Simulation summary

1. Cd2ZnTe2S (Cmc21), neutral Cd vacancy, Cd-rich: r2SCAN+rVV10 ΔE_f 2.92 eV
2. Ag3SbTe4 (I-42m), neutral Te vacancy, Te-rich: r2SCAN+rVV10 ΔE_f 0.78 eV
3. FeIr3 (I4/mmm), neutral Fe vacancy, Fe-rich: DFT (r2SCAN) ΔE_f 2.20 eV
4. Zr2MnFe3 intermetallic (R-3m, rhombohedral), neutral missing Mn atom (v(Mn)), Mn-rich chemical potentials: DFT (r2SCAN) ΔE_f 2.90 eV